{"compound": "Li3Ag", "space_group": "Fm-3m", "system": "(110) surface, 11.3 Å film", "method": "AM05", "work function [eV]": 2.77}
{"compound": "AgAl", "space_group": "P-6m2", "system": "(11-20) surface, 10.4 Å film", "method": "DFT (PBE)", "work function [eV]": 4.08}
{"compound": "B20 cobalt monosilicide (001) surface", "space_group": "P2_13, no. 198", "system": "4.4 Å thin film", "method": "DFT (PBEsol)", "work function [eV]": 4.71, "experimental value": "CoSi (P213): work function = 4.87 eV (polycrystal)"}
{"compound": "Heusler MnRh2Sn", "space_group": "Fm-3m", "system": "(110) surface, 4.4 Å film", "method": "DFT (LDA)", "work function [eV]": 4.86}